RPBE on r2SCAN geometries run on Pt atom inserted into amorphous W36Si14N50, inserted into the largest voids, then relaxed, average over sites (remark: the same calculation in r2SCAN missed its lab check; a learned potential made the glass; the glass settled further at some sites; single hops understate the barrier to diffusion) finished: smallest single-jump activation barrier = 1.11 eV, E_sol at the saddle point of the easiest hop, referenced to bulk Pt = 1.81 eV
PBEsol on r2SCAN geometries run on Ta atom inserted into amorphous Ru80P20, inserted into the largest voids, then relaxed, average over sites (remark: the same calculation in r2SCAN missed its lab check; a learned potential made the glass; other atoms move most in some hops; single hops understate the barrier to diffusion) finished: smallest single-jump activation barrier = 1.39 eV